Calculated properties

## (111)-oriented silicon in which every top surface atom carries one H atom, etch step H2O2(g) → H2O (near the surface, with no covalent bond to it) + O (on a further Si), with the surface's Si-Si parted, and Si-H formed (the first reaction of H2O2 near the Si-Si back bond of (*Si)3Si(OH)), 1.15 nm² cell
r²SCAN+rVV10 results
scissile O–O bond length in the transition-state geometry: 1.79 Å
ν_imag(TS) (lower bound): 619 cm⁻¹